crystal, symmetry, method, remark, magnetic moment per atom [μB per atom]
CaFe2Si2, "I4/mmm, #139", DFT (PBE), -, 0.32
CePtSi, I41md, DFT (PBE), -, 0.17
SiC, R-3, DFT (PBE), -, 0.00
Ba5Ta4S15, C2/c, HSEsol, -, 0.00
Cs2TiN2, "Ibam, #72", DFT (PBE), -, 0.00
Na2CuP4O12, "C2/c, #15", r2SCAN meta-GGA, the magnetic order is undecided, 0.05
Y2CoAl6, "Fm-3m, #225", DFT (PBE), -, 0.00
Hf6Ta4Co7, "I4/mmm, #139", r2SCAN meta-GGA, -, 0.00
LuSbO3, Pnma, r²SCAN+rVV10, -, 0.00
LaGdO3, "P21/c, #14", r2SCAN meta-GGA, -, 0.00
KCrVO6, P21, r²SCAN+U, -, 0.00
WCrP2, "P63/mmc, #194", r2SCAN meta-GGA, -, 0.00
K2Cu2ZrS4, "P42/mcm, #132", DFT (PBE), -, 0.00
CrO(PO4), "P4/n, #85", r²SCAN+U+rVV10, -, 0.14
Ca2Zr5O12, "P-1, #2", r2SCAN meta-GGA, -, 0.00
LiZnP, "P63mc, #186", r2SCAN meta-GGA, -, 0.00